{"compound": "Mg6Sn5P12 (magnesium tin phosphide)", "space_group": "No. 217", "method": "r2SCAN meta-GGA", "crystal density [g/cc]": 2.94, "formation energy with respect to competing phases [meV/atom]": 236, "atomisation energy per atom [eV per atom]": 3.11}
{"compound": "MnGaB", "space_group": "Pmmm", "method": "r2SCAN meta-GGA", "crystal density [g/cc]": 6.34, "formation energy with respect to competing phases [meV/atom]": 86, "DOS at EF [per eV per atom]": 0.39}